First-principles data

Sc₃CuAu₂ (P4/mmm) by r2SCAN meta-GGA → mean Bader basin volume (Sc) 11.2 Å³, mean Bader basin volume (Cu) 22.7 Å³, mean Bader basin volume (Au) 27.6 Å³
Cs₃(BH₄)(B₁₂H₁₂) (P23) by r2SCAN meta-GGA → mean Bader basin volume (Cs) 41.0 Å³, mean Bader basin volume (B) 6.7 Å³, mean Bader basin volume (H) 12.8 Å³
B2 CoAl (Pm-3m) by r2SCAN meta-GGA → mean Bader basin volume (Co) 17.8 Å³, mean Bader basin volume (Al) 4.9 Å³
Na₄Cu₂S₃ (I4₁/a) by r2SCAN meta-GGA → mean Bader basin volume (Na) 10.1 Å³, mean Bader basin volume (Cu) 22.6 Å³, mean Bader basin volume (S) 38.5 Å³
YbO (Fm-3m) by r2SCAN meta-GGA → mean Bader basin volume (Yb) 14.1 Å³, mean Bader basin volume (O) 13.1 Å³
Bi2S3 (R-3c) by r²SCAN+rVV10 → mean Bader basin volume (Bi) 22.8 Å³, mean Bader basin volume (S) 30.4 Å³
Sc₄Ni₃Al₁₆ (P4/mmm) by r2SCAN meta-GGA → mean Bader basin volume (Sc) 11.7 Å³, mean Bader basin volume (Ni) 28.2 Å³, mean Bader basin volume (Al) 15.2 Å³
Pa₂VF₁₁ (C2/c) by r2SCAN meta-GGA → mean Bader basin volume (Pa) 16.8 Å³, mean Bader basin volume (V) 9.4 Å³, mean Bader basin volume (F) 15.8 Å³
Ca4PtAu3 (Pmm2) by r2SCAN meta-GGA → mean Bader basin volume (Ca) 14.4 Å³, mean Bader basin volume (Pt) 34.8 Å³, mean Bader basin volume (Au) 34.7 Å³
CaCoNiAs₂ (I4̄m2) by r2SCAN meta-GGA → mean Bader basin volume (Ca) 13.1 Å³, mean Bader basin volume (Co) 13.1 Å³, mean Bader basin volume (Ni) 13.3 Å³, mean Bader basin volume (As) 21.1 Å³
Mg5Rh6Si (Cmmm) by r2SCAN meta-GGA → mean Bader basin volume (Mg) 5.0 Å³, mean Bader basin volume (Rh) 22.3 Å³, mean Bader basin volume (Si) 11.6 Å³
FePtGaO₆ (P3̄1c) by r²SCAN+U → mean Bader basin volume (Fe) 7.9 Å³, mean Bader basin volume (Pt) 11.3 Å³, mean Bader basin volume (Ga) 6.7 Å³, mean Bader basin volume (O) 11.3 Å³
Zr₆GeAs₃P₂ (C2/m) by r2SCAN meta-GGA → mean Bader basin volume (Zr) 14.2 Å³, mean Bader basin volume (Ge) 25.3 Å³, mean Bader basin volume (As) 26.3 Å³, mean Bader basin volume (P) 23.7 Å³
Ag₅Zn₂F₁₂ (C2/m) by r2SCAN meta-GGA → mean Bader basin volume (Ag) 17.3 Å³, mean Bader basin volume (Zn) 8.4 Å³, mean Bader basin volume (F) 13.5 Å³
RbInSn₂Cl₆ (C2/c) by r²SCAN+rVV10 → mean Bader basin volume (Rb) 28.6 Å³, mean Bader basin volume (In) 31.1 Å³, mean Bader basin volume (Sn) 27.2 Å³, mean Bader basin volume (Cl) 32.8 Å³
La₁₂Ir₆In (Im3̄) by r2SCAN meta-GGA → mean Bader basin volume (La) 27.9 Å³, mean Bader basin volume (Ir) 29.4 Å³, mean Bader basin volume (In) 50.5 Å³
C₈H₁₂Br₂O₄ (P2₁/c) by r²SCAN+rVV10 → mean Bader basin volume (C) 7.5 Å³, mean Bader basin volume (H) 6.3 Å³, mean Bader basin volume (O) 15.9 Å³, mean Bader basin volume (Br) 34.5 Å³
CaHg₂TeO₆ (R3̄) by r2SCAN meta-GGA → mean Bader basin volume (Ca) 11.3 Å³, mean Bader basin volume (Hg) 18.8 Å³, mean Bader basin volume (Te) 8.4 Å³, mean Bader basin volume (O) 12.8 Å³
Nb2Mn21B6 (Fm-3m) by r2SCAN meta-GGA → mean Bader basin volume (Nb) 14.7 Å³, mean Bader basin volume (Mn) 11.4 Å³, mean Bader basin volume (B) 9.8 Å³
Mg₅Hf (P4/mmm) by r2SCAN meta-GGA → mean Bader basin volume (Mg) 18.2 Å³, mean Bader basin volume (Hf) 41.0 Å³
Cs₂GeI₂Br₂ (I4/mmm) by r²SCAN+rVV10 → mean Bader basin volume (Cs) 41.4 Å³, mean Bader basin volume (Ge) 17.8 Å³, mean Bader basin volume (I) 44.5 Å³, mean Bader basin volume (Br) 46.3 Å³
C₁₁H₁₀AgN₃O₃ (P2/c) by r²SCAN+rVV10 → mean Bader basin volume (Ag) 20.7 Å³, mean Bader basin volume (C) 9.7 Å³, mean Bader basin volume (O) 16.1 Å³, mean Bader basin volume (N) 11.0 Å³, mean Bader basin volume (H) 5.8 Å³
GaSb₄Te₇ (P3̄m1) by r²SCAN+rVV10 → mean Bader basin volume (Ga) 18.1 Å³, mean Bader basin volume (Sb) 25.6 Å³, mean Bader basin volume (Te) 36.5 Å³
MgNiGe₂ (Cmcm) by r2SCAN meta-GGA → mean Bader basin volume (Mg) 6.2 Å³, mean Bader basin volume (Ni) 15.9 Å³, mean Bader basin volume (Ge) 20.2 Å³